Simulation summary

CsMgCd3As3 [Pmm2, No. 25] by r²SCAN+rVV10 -> computed minimum direct energy gap 0.90 eV
vacancy-ordered double perovskite cesium hafnium bromide by DFT-HSE06 -> computed minimum direct energy gap 4.39 eV, computed band gap with SOC 4.22 eV, computed SOC-corrected minimum direct gap 4.22 eV
rubidium tellurate [Ama2, No. 40] by DFT-HSE06 -> computed minimum direct energy gap 4.71 eV, computed band gap with SOC 4.70 eV, computed SOC-corrected minimum direct gap 4.71 eV
C11H11ClN2O4 [P2_1, No. 4] by DFT-HSE06 -> computed minimum direct energy gap 5.00 eV, computed band gap with SOC 4.94 eV
Ca2AtBr3 [R-3m] by DFT-HSE06 -> computed minimum direct energy gap 4.72 eV, computed band gap with SOC 4.01 eV, computed SOC-corrected minimum direct gap 4.01 eV
Cs5P5Se12 [P-4, No. 81] by DFT-HSE06 -> computed minimum direct energy gap 2.40 eV, computed band gap with SOC 2.20 eV; vs measured: optical gap 2.17 eV (approximate, absorption edge), optical gap 2.17 eV (approximate absorption edge)
pyrargyrite (silver thioantimonite) by DFT-HSE06 -> computed minimum direct energy gap 2.13 eV, computed band gap with SOC 1.44 eV, computed SOC-corrected minimum direct gap 2.00 eV; vs measured: band gap 1.9 eV (approximate)
monoclinic scandium oxide by DFT-HSE06 -> computed minimum direct energy gap 5.51 eV, computed band gap with SOC 5.23 eV; vs measured: Sc2O3 (Ia-3): band gap 6.0 eV (approximate), band gap 5.9 eV (single crystal)
neodymium dititanate [P2_1, No. 4] by DFT-HSE06 (remark: 4f levels left out) -> computed minimum direct energy gap 4.55 eV
Cs2Pr2PaS6 [C2/m, No. 12] by r²SCAN+rVV10 (remark: 4f levels left out) -> computed minimum direct energy gap 0.57 eV, computed band gap with SOC 0.45 eV
CsGaVF6 [P312, No. 149] by DFT-HSE06 -> computed minimum direct energy gap 3.12 eV
Tl5SbO5 [Cmc21] by DFT-r2SCAN -> computed minimum direct energy gap 1.70 eV, computed band gap with SOC 1.62 eV